First-principles data

GW (G₀W₀@HSE06) predicts that tetragonal Cu4La4O4SSe3 (No. 99) (uniaxial strain ε = +0.8% along [110]) has a calculated E_gap of 2.8 eV.

HSE06+D3(BJ) predicts that monoclinic C7H4NiO2S7 (No. 15) (at 2 gigapascals) has a calculated E_gap of 0.8 eV.

HISS predicts that orthorhombic Co5W (No. 65) (remark: doubtful: the cell isn't fully relaxed) has a calculated E_gap of 0.0 eV.

DFT-HSE06 gives rhombohedral AmP (americium phosphide) (No. 166) (remark: not the ground state) a calculated E_gap of 0.0 eV.

r2SCAN-L gives rhombohedral Co10MoNb (No. 148) a calculated E_gap of 0.0 eV.

HLE17 predicts that tetragonal InPt2Y2 (No. 127) ((001) in-plane biaxial strain of +1.5%) has a calculated E_gap of 0.0 eV.

DFT-HSE06 predicts that rhombohedral Al3AsGa4P6 (No. 160) ((10-10) in-plane biaxial strain of -0.5%) has a calculated E_gap of 2.0 eV.

PBEsol+D3(BJ) predicts that tetragonal ordered Mg3Ga0.5Al0.5 (No. 123) has a calculated E_gap of 0.0 eV.

DFT-r2SCAN gives tetragonal BaO6SrTaZr (No. 131) a calculated E_gap of 0.0 eV.

DFT-PBEsol predicts that monoclinic GeN2O8Sr (No. 12) has a calculated E_gap of 2.7 eV.

DFT-HSE06 gives a sheet of TiTe2 a calculated E_gap of 0.0 eV.

HSEsol predicts that Ta2TiSi3C6 (P3m1) has a calculated E_gap of 0.0 eV.

r2SCANh gives Ge2Bi2S5 (P-3m1) (+2.4% biaxial strain in the (0001) plane, other dimensions held) a calculated E_gap of 1.0 eV.

DFT-PBEsol gives BaCaAg2Te2F2 (P4mm) (on the lattice of BaSrAg2Te2F2) a calculated E_gap of 1.2 eV.

optB86b-vdW gives tetragonal Ga2ReTi2 (No. 127) a calculated E_gap of 0.0 eV.

DFT-HSE06 predicts that tetragonal Au2Cd2ScY (No. 123) ((110) in-plane biaxial strain of +3%) has a calculated E_gap of 0.0 eV.